Calculated properties

With GGA-PBEsol, we obtain for Cu4Zr4Si3Ge (Pm, monoclinic) an E_form of -0.72 eV per atom.

Calculations on Zr4BN3 (Pm-3m, cubic) (P = 8 GPa) with r²SCAN yield a near-Fermi-level density of states (DOS, window half-width ≈ 0.2 eV) of 0.293 states/eV per atom.

Calculations on In4GeSb2Te (I-42m, tetragonal) with r²SCAN yield a cell length a of 6.478 Å, a cell length c of 12.96 Å, a density ρ of 5.513 g/cc and an average nearest-neighbour interatomic distance of 2.718 Å.

With rMGGAC, we obtain for ZnAg3 (Fm-3m, cubic) (in the Li3Zn lattice) a calculated VBM–CBM gap of 0.00 eV.

Calculations on GaCuNi2 (P4/mmm, tetragonal) (in the Ni2CuSn lattice) with r²SCAN yield a bulk modulus K of 90 GPa.

Calculations on AgBiS (P1) with HSE (remark: doubtful: it includes the strain energy of another functional's geometry) yield an E_form of -0.08 eV per atom.

With PET-OMat-S (machine-learned potential), we obtain for Co5Mg2O7 (Imm2, orthorhombic) (remark: without LO-TO splitting) a highest-frequency Γ mode without LO–TO splitting of 613 cm⁻¹.

With r2SCAN+rVV10, we obtain for GeIn4STe6 (P-3m1, trigonal) (in the GeBi4STe6 lattice) an average nearest-neighbour interatomic distance of 2.918 Å and an average nearest-neighbor distance at the 6-coordinate In site of 2.998 Å.

Calculations on NbW2Mo3Co7 (R3m) with PET-OMat-S (machine-learned potential) (remark: without LO-TO splitting) yield a highest-frequency Γ mode without LO–TO splitting of 365 cm⁻¹.

With HSE, we obtain for cubic perovskite TaSrO3 (Pm-3m, cubic) an E_form of -2.91 eV per atom.

With PBEsol+D3, we obtain for C3Te8 (P-1, triclinic) (P = 1 GPa) a calculated VBM–CBM gap of 0.19 eV.

Calculations on As4SeO7 (P-1, triclinic) (in the P4SeO7 lattice) with r2SCAN-L yield a calculated Eg^dir of 2.024 eV.

Calculations on PbSe3 (P2_1/m, monoclinic) with r2SCAN+rVV10 yield a calculated Eg^dir of 0.362 eV.

With HSE, we obtain for CsTaAs2O8 (C2/m) (+0.5% biaxial strain in the (010) plane) a longest As–X distance (X = first-shell neighbor) of 1.705 Å and a strain along the (010) plane normal of -0.156 %.

Calculations on Pt3Ag2IrMo2 (Pmm2, orthorhombic) with vdW-DF-C09 yield a near-Fermi-level density of states (DOS, window half-width ≈ 0.2 eV) of 0.956 states/eV per atom.

Calculations on ZrLa2SrO6 (R-3, rhombohedral) with r²SCAN yield a mean atomic volume of 16.1 Å³/atom.

Calculations on Cr4W4Ta (I4/mmm, tetragonal) (P = 12 GPa) with HSE yield a mean atomic volume of 13.6 Å³/atom.

With GFN1-xTB (tight binding), we obtain for SnSi4C5 (P3m1) a mean atomic volume of 11.7 Å³/atom.

Calculations on VSc2AsO8 (Amm2, orthorhombic) (+1.5% equibiaxial strain in (001)) with GGA-PBEsol yield a median photon energy of the optical transitions of 6.902 eV, an E(ε) − E(0) of 2.984 meV atom⁻¹ and a ⟨σ∥⟩ (tension positive) of 2.638 GPa.

Calculations on Ag2CaSiS4 (Pmn21) (+3% biaxial strain in the (001) plane) with SCAN yield a median photon energy of the optical transitions of 6.204 eV.

With r²SCAN, we obtain for ZnSiPBi (Cc, monoclinic) a mean atomic volume of 23.9 Å³/atom.

Calculations on Ti4FeAl5 (P4/mmm) with GGA-PBEsol yield a near-Fermi-level density of states (DOS, window half-width ≈ 0.2 eV) of 0.922 states/eV per atom.

Calculations on Mn4NiIr3 (I4/mmm) with LDA yield a near-Fermi-level density of states (DOS, window half-width ≈ 0.2 eV) of 1.085 states/eV per atom, a spin polarization near EF of 11.02 %, a maximum local spin moment of 3.084 μ_B, an E_MCA (positive: easy axis, negative: easy plane) of 0.023 meV atom⁻¹, a magnetocrystalline anisotropy constant K (K > 0 for an easy axis) of 0.291 MJ/m³ and an orbital magnetic moment of the most magnetic element of 0.084 μ_B.

With HSE03, we obtain for Li5HCl4 (I4/mmm, tetragonal) (-1% uniaxial strain parallel to [110]) a calculated VBM–CBM gap of 5.60 eV.